DFT results

Compound & Space group & Method & Result \\
\hline
orthorhombic Sr₂FeInO₅ & #36 & r²SCAN+U & maximum integrated spin magnetization within an atomic sphere 3.72 μB; E(best non-AM order) − E(best AM order) -83 meV per magnetic atom \\
monoclinic MoO(OH) & #11 & r²SCAN+U+rVV10 & maximum integrated spin magnetization within an atomic sphere 1.74 μB \\
monoclinic AgV₄Se₈ & #12 & r²SCAN & maximum integrated spin magnetization within an atomic sphere 1.48 μB \\
hexagonal Hf₃Ta₃FeGa₂ & #189 & r²SCAN & maximum integrated spin magnetization within an atomic sphere 0.45 μB \\
orthorhombic cobalt(III) sulfate & #60 & r²SCAN+U & maximum integrated spin magnetization within an atomic sphere 3.05 μB; E(best non-AM order) − E(best AM order) -3.8 meV per magnetic atom \\
Li2UN2 & P-3m1 & r²SCAN & maximum integrated spin magnetization within an atomic sphere 1.62 μB \\
rhombohedral V₂Cr₂Al & #166 & r²SCAN & maximum integrated spin magnetization within an atomic sphere 2.05 μB \\
tetragonal Ti₃Fe₂Ga & #123 & r²SCAN & maximum integrated spin magnetization within an atomic sphere 1.80 μB \\
triclinic Na₂YHgF₈ & #2 & r²SCAN & maximum integrated spin magnetization within an atomic sphere 0.32 μB \\
orthorhombic Mn₃Rh₄Al & #47 & r²SCAN & maximum integrated spin magnetization within an atomic sphere 3.88 μB \\
orthorhombic NbVS₄ & #35 & r²SCAN+rVV10 & maximum integrated spin magnetization within an atomic sphere 1.14 μB \\
rhombohedral La₂Mn₂Zn₁₅ & #166 & r²SCAN & maximum integrated spin magnetization within an atomic sphere 3.89 μB \\